DFT results

At the HSE06 on r²SCAN+rVV10 geometries level, polar o-Hf0.5Zr0.5O2 with 6.25% of the cations replaced by Ba and 3.12% of the O sites left vacant as compensation (stress-free, one Hf15Zr15Ba2O62 SQS, homogeneous ferroelectric reversal along the tetragonal-mediated path) (remark: not checked against measurements; the tetragonal structure is distorted; the reversed state isn't stable) shows an energy barrier to the tetragonal phase of 33.8 meV per formula unit.

According to PBEsol ΔSCF on r²SCAN+rVV10 geometries, a surface Hf atom (bonded to 6 O, and to O of the adsorbate; 1.6 Å below the adsorbate-free surface's top heavy atom; one of 2 alike) beside the adsorbed product of the step O-H* + Hf(OiPr)4 → O-Hf(OiPr)3* + iPrOH on hydroxylated (-111) surface of monoclinic HfO2 with 2.3 terminal and 2.3 bridging OH groups per nm² (at a coverage of 0.76/nm²) (remark: its lab check passed, but had no case like this; the product may have lower forms; less sure for a transition metal in a compound) has a ΔBE(Hf 4f7/2) vs. the substrate peak of 0.14 eV.

According to PBE0-D3(BJ), the gas-phase reaction LaCp3(AsH3) → LaCp3 + AsH3 has a reactant La-As distance to the leaving group of 3.178 angstrom, a Wiberg-Mayer bond order to the leaving group (total) of 0.38, a relaxed force constant of the dissociating bond of 34 N/m, an atoms-in-molecules (AIM) charge on the leaving ligand in the reactant of 0.05 e and an electronic dissociation energy to unrelaxed fragments of 53 kJ mol⁻¹.

At the HSE06 on r²SCAN geometries level, an In atom (bonded to 6 O; 3.99 Å from the defect) at interstitial H (charge -1; as H on metal; nearest metals In at 1.9 Å, In at 1.9 Å, In at 3.1 Å, Zn at 3.1 Å and Zn at 3.2 Å) in In-Zn-O in the amorphous phase (In:Zn at. ratio 1:2) (remark: such values missed their lab check, which had only other elements; a learned potential made the glass; usually not the lowest form at this charge) shows a ¹¹⁵In NQCC (C_Q) of 344 MHz.

At the r²SCAN+rVV10 level, the reaction O-H* + GaMe3 → O-GaMe2* + CH4 (first ligand exchange) on a-SiO2 (4.1 OH/nm²) (simulation cell of area 1.45 nm²) (remark: one patch of a glass that a learned potential made) shows a change in zero-point energy from the adsorbed initial state to the transition state of -0.11 eV, a zero-point correction to ETS − E(separated reactants) of -0.05 eV, a ZPE contribution to the adsorption energy of the intact reactant of 0.06 eV and a change in zero-point energy from isolated reactants to isolated products of 0.01 eV.

At the transition-state theory on rev-vdW-DF2//r²SCAN+rVV10 level, the reaction [C4H9O3P]H* + MoO2Cl2 → [C4H9O3P]MoO2Cl* + HCl at a full inhibitor layer of butylphosphonic acid (bound by BuPO3H2 → PC4H10O3* + ½ H2; 5.6 per nm²), less one molecule per cell, on bare TiN(100) slab (supercell area 1.78 nm², p_gas = 10 Pa) (remark: not checked against measurements; from a constrained structure, not a true saddle; the adsorbed precursor is ionized, so this holds only at about one per cell; the top may be a constrained point on the way into the layer; with estimated vibrations) shows a base-10 logarithm of the per-site net rate in s⁻¹ at 250 °C, assuming no competing reactions of -4.7, a base-10 logarithm of the per-site net rate in s⁻¹ at 400 °C, assuming no competing reactions of -4.0 and a base-10 logarithm of the per-site net rate in s⁻¹ at 550 °C, assuming no competing reactions of -3.5.

At the RPBE level, O at the (11-23)[1-100] symmetric tilt grain boundary in hcp Ru (one solute atom per 0.83 nm²) (remark: only its sign in r2SCAN was checked against measurements) shows a ΔW_sep per solute atom (Rice-Wang), as-cleaved solute site, negative for embrittlement of -2.63 eV.

At the PBE0-D3(BJ) level, the gas-phase reaction Ti(NMe2)3(Me-amd) → Ti(NMe2)2(Me-amd) + NMe2 (Me-amd: N,N'-dimethylacetamidinato) (remark: not checked against measurements) shows a BDE at 298 K of 252.6 kJ mol⁻¹ and an entropy of reaction, ΔS_rxn (T = 298 K, P = 1 bar) of 208 J/(mol K).